DFT results

* SiGe (Iba2): MS2 (remark: doubtful: it includes the strain energy of another functional's geometry) mixing energy relative to Si and Ge in the Ia-3 structure 38.15 meV per atom
* SiGe7 (R3, no. 146): MS2 (remark: doubtful: it includes the strain energy of another functional's geometry) mixing energy relative to Si and Ge in the Ia-3 structure 14.55 meV per atom
* Si7Ge (R3, no. 146): SevenNet-l3i5 (machine-learned potential) mixing energy relative to Si and Ge in the Ia-3 structure 1.317 meV per atom